Simulation summary

Crystal & Case & Functional & Remark & Result \\
\hline
Cu (111), bare & MoCl5 adsorbed on a full inhibitor layer of butylphosphonic acid (bound by BuPO3H2 → PC4H10O3* + ½ H2; 5.4 per nm²), surface cell area 1.48 nm² & r2SCAN+rVV10 & not checked against measurements; the adsorbed precursor is ionized, so this holds only at about one per cell & molecular adsorption energy (negative if bound) -1.04 eV \\
Ti(CH3C(CH2)CH3)Br3 adsorbed on Al-terminated γ-TiAl(110) & - & RPBE//rev-vdW-DF2 & the same calculation in rev-vdW-DF2 missed its lab check; some starts fell apart, so it may be short-lived & formation energy (against Ti(s), HBr(g), CH4(g) and H2(g)) -0.31 eV \\
gaseous Ir(NH2) & name: amidoiridium & r2SCAN-D4//ωB97X-D3(BJ) & not checked against measurements & adiabatic ionization energy 8.06 eV; vertical electron affinity 0.86 eV; adiabatic electron affinity 0.95 eV; anion vertical detachment energy 1.10 eV \\
CHNH$_2$* → CNH$_2$* + H* on Al/Co-terminated CoAl(110) & - & RPBE//rev-vdW-DF2 & not checked against measurements & reaction energy (each species adsorbed separately) -1.06 eV \\
amorphous Al2O3 on amorphous InGaZnO4 & Zn atom (bonded to 5 O at 2.03 to 2.30 Å; 7.1 Å into the amorphous InGaZnO4 from the interface) in a stack & PBEsol ΔSCF on HSE06 geometries & atoms' shifts narrowly missed their lab check; one small model of the interface & core-level Zn 2p binding-energy shift (relative to the mean line inside the amorphous InGaZnO4) 0.25 eV; initial-state part of the Zn 2p shift (relative to the mean line inside the amorphous InGaZnO4) 0.15 eV; final-state (screening) part of the Zn 2p shift (relative to the mean line inside the amorphous InGaZnO4) 0.10 eV \\
gaseous SiCl4(PMe3) & name: tetrachloro(trimethylphosphine)silicon & ωB97M-V//ωB97X-D3(BJ) & - & Cl 3p share of the orbital emptied by vertical ionization 44 %; P 3p share of the orbital emptied by vertical ionization 32 %; C 2p share of the orbital emptied by vertical ionization 7 %; P 3s share of the orbital emptied by vertical ionization 6 %; H 1s share of the orbital emptied by vertical ionization 4 %; root-mean-square radius of the orbital emptied by vertical ionization 2.2 Å \\
neutral Ge atom interacting with a neutral Pt atom in vacuum & collision: head-on, energy: CM frame, electronic state: lowest found & scalar-relativistic Hartree-Fock & not checked against measurements & distance of closest approach (at 1000 eV) 0.674 Å; distance of closest approach (at 3000 eV) 0.499 Å \\
breaking of the Si–N bond by an aqueous OH⁻ ion in a Si(OSiH$_3$)$_3$-NHSiH$_3$ cluster representing silicon oxynitride & 3 additional explicit H₂O, etchant at 1 mol L⁻¹, associative reaction path & LC-ωPBE-D3(BJ)/SMD//B3LYP-D4 & this method missed its lab check; the change with temperature is unreliable; ωB97M-V's Si-N barriers are far below those from measured etch rates & log10 of the Eyring rate per bond in s⁻¹ (80 °C, 1 mol/L of etchant) 3.8 \\